DFT results

* InGaZnO₄ glass, reaction In-O + NH3 → In-NH2 + H-O of one molecule with one In-O bond, at one 2.09 Å bond picked for a low transition state, with the attacked In bonded to 5 O, and the leaving O to 1 Zn and 2 In at angles of 93° and 132° to the bond, before the molecule comes: r2SCAN+rVV10 (remark: a learned potential made the glass) net charge on the attacked In by Bader partitioning 1.92 e, Bader charge of the leaving oxygen -1.24 e